{"formula": "OH-terminated α-cristobalite SiO2(101) bearing 4.9 single Si–OH groups per square nanometer", "case": "surface O atom (bonded to H and Si, and to Zr of the adsorbate; level with the adsorbate-free surface's top heavy atom) beside the adsorbed product of the step O-Zr(C5H5)(NMe2)2* + H → O-Zr(C5H5)(NMe2)* + HNMe2 (earlier: ZrCp(NMe2)3 binds at O-H and loses NMe2 as HNMe2), coverage 0.61 per nm²", "xc": "r2SCAN on r2SCAN+rVV10 geometries", "remark": "the product may have lower forms; less sure, as electrons probably drifted into a level that the hole pulls down", "atoms-in-molecules (AIM) charge on O with the core vacancy present and its charge counted [e]": -0.95}
{"formula": "amorphous InGaZnO4 generated with a cooling rate of 270 K/ps", "case": "O vacancy (charge +1; the missing O was bonded to 3 In and 1 Ga; nearest metals In at 2.1 Å, In at 2.3 Å, Ga at 2.7 Å, In at 2.8 Å and In at 3.6 Å)", "xc": "HSE06", "remark": "not checked against measurements; a learned potential made the glass; it may ionize in a larger cell", "Eq − ½(E_(q−1) + E_(q+1)) (> 0: charge state q never stable) [eV]": 0.34}